Simulation summary

an extra iron atom in CH2-bridged organosilicate glass (SiCOH) with a CH2 bridge fraction of 0.25 (q = 0, mean over supercells) was studied in r2SCAN (remark: the glass is a bond-switching model), where its Bader charge of Fe (at the transition state of migration) equals 0.62 e, its net spin moment (at the transition state of migration) equals 4 μB, its distance from Fe to its nearest atom (at the transition state of migration) equals 1.56 Å and its strain energy of the glass (at the transition state of migration) equals 3.05 eV.
Within r2SCAN, Fe_i migration in Nb4N3 (I4/mmm) is found to have a Bader charge of Fe (at the transition state) of 0.02 e, a magnetic moment of Fe (at the transition state) of 0 μB, a relaxation volume (at the transition state) of 18.0 Å³, a shortest Fe-N distance (at the transition state) of 1.83 Å and a shortest Fe-Nb distance (at the transition state) of 2.03 Å.
interstitial Fe in amorphous HfO2 (q = 0, average of the lowest-energy sites of the cells) was studied in r2SCAN (remark: a learned potential made the glass; charge or spin leaves the guest in some cells), where its Bader charge of Fe equals 0.69 e and its net spin moment equals 2.5 μB.
Vacancy-mediated migration of iron in titanium diboride (TiB2) (P6/mmm) (substituting for Ti, as a complex with a vacant Ti site) was studied in r2SCAN, where its Bader charge of Fe (in the lowest state) equals 0.90 e, its magnetic moment of Fe (in the lowest state) equals 2.92 μB, its relaxation volume (in the lowest state) equals -2.9 Å³, its shortest Fe-B distance (in the lowest state) equals 2.36 Å and its shortest Fe-Ti distance (in the lowest state) equals 3.01 Å.
Within r2SCAN, an iron atom occupying a titanium lattice site (Fe_Ti) in titanium silicon carbide (Ti3SiC2) (P63/mmc) (energetically preferred site among the inequivalent ones) is found to have a Bader charge of Fe of 0.72 e, a magnetic moment of Fe of 2.56 μB, a relaxation volume of -4.1 Å³, a shortest Fe-C distance of 2.05 Å and a shortest Fe-Si distance of 2.63 Å.